Formula & Space group & Method & Calculated minimum direct band gap [eV] \\
\hline
Ni$_{2}$CuBr$_{6}$ & P$\bar{1}$ & HSE06 & 1.93 \\
MoPaBiO$_{6}$ & P$\bar{3}$1c & HSE06 & 1.61 \\